Crystal & Space group & System & Method & Nearest-neighbor Pt-B distance (charge state +2) [Å] \\
\hline
BN & F-43m & interstitial Pt & DD-RSH-CAM & 1.90 \\